Computed values

At the r²SCAN level, Ni₆MnSe₈ (space group Fm3̄m, No. 225) shows a near-Fermi-level density of states (DOS, window half-width ≈ 0.4 eV) of 0.653 states/eV per atom, a spin polarization near the Fermi level of -14.19 % and a highest spin magnetic moment among all atomic sites of 3.251 Bohr magnetons.
According to GGA-PBE, the (112̄0) surface plane of NaYF₄ (space group R3̄m, No. 166) (3.8 Å thick layer) has an electron affinity of 1.50 eV.
According to r²SCAN, the (110) surface of Au2CuSn (space group P4mm) (5.0 Å film) has a WF of 4.73 eV.
As measured, TiO2 (anatase, I41/amd) has an electron affinity of 3.9 eV. According to r2SCAN+rVV10, the (110) surface plane of anatase (TiO₂) (6.7 Å thick layer) has an electron affinity of 4.18 eV.
According to HSE06, a neutral Sc vacancy (VSc) (5-fold site) in Sc₄Y₂O₉ (space group R3, No. 146) (periodic cell with 60 atoms) has a calculated widest band gap in the vicinity of the Fermi level of 3.164 eV, a calculated energy of the lowest unoccupied state relative to the highest occupied state of 1.847 eV, a total spin magnetic moment of the cell of 1 Bohr magnetons and a highest spin magnetic moment among all atomic sites of 0.559 Bohr magnetons.
At the GGA-PBEsol level, the (11-20) surface of Ga3PAsSb (space group P3m1) (4.1 Å film) shows a surface energy σ of 0.49 J m⁻².
At the GGA-PBEsol level, the (100) surface of AlWMo (space group I4mm) (6.5 Å film) shows a near-Fermi-level density of states (DOS, window half-width ≈ 0.2 eV) of 0.806 states/eV per atom.
According to GGA-PBEsol, Ba₂SrSi₆ (space group P3̄m1, No. 164) has a frequency of the lowest Γ-point optical mode (negative values denote imaginary frequencies) of 65.16 cm-1.
According to GFN1-xTB (tight binding), Al₇P₃As₄ (space group C2, No. 5) has an atomic volume of 21.5 Å³/atom.
According to SevenNet-l3i5 (machine-learned potential), Ga substituting for Al (Ga_Al) in Al₃V₃N₈ (space group R3, No. 146) (1 out of 6) has a substitution energy of 2.06 eV.
According to r²SCAN, MnP-type PdSi (space group Pnma) has a near-Fermi-level density of states (DOS, window half-width ≈ 0.2 eV) of 0.231 states/eV per atom.
As measured, BeSe (F-43m) has a band gap of 4.3 eV (adamantine, 300 K). According to PBE0@PBE, zinc-blende BeSe (space group F-43m) has a calculated band gap of 4.11 eV.
At the LDA level, a neutral S vacancy (VS) (next to 3 Mo) in TiMoS₄ (space group P6̄m2, No. 187) (periodic cell with 24 atoms) shows a near-Fermi-level density of states (DOS, window half-width ≈ 0.4 eV) of 0.351 states/eV per atom.
Experimentally, bulk ZnSe (hexagonal, P63mc) has a band gap of 2.79 eV. At the HSE06 level, the (101̄0) surface plane of 2H-ZnSe (10.5 Å thick layer) shows a calculated smallest valence-to-conduction band gap at the same k-point of 2.698 eV.
According to PET-OMAD-S (machine-learned potential), ordered NbAs₀.₅P₀.₅ (space group Pmm2, No. 25) has a frequency of the lowest Γ-point optical mode (negative values denote imaginary frequencies) of 72.31 cm-1.
According to HSE06@PBE, a sheet of ZrSSe (space group P3m1) (3 layers) (remark: doubtful: differences from other cells or methods may come from unequal k-meshes, smearings or other settings) has a calculated smallest valence-to-conduction band gap at the same k-point of 2.198 eV.